{"compound": "4H-silicon carbide", "system": "P63mc configuration 2 prior to optimization", "method": "non-SCC DFTB (tight binding)", "energy relative to the P63mc (form 1) structure [meV/atom]": 2.67}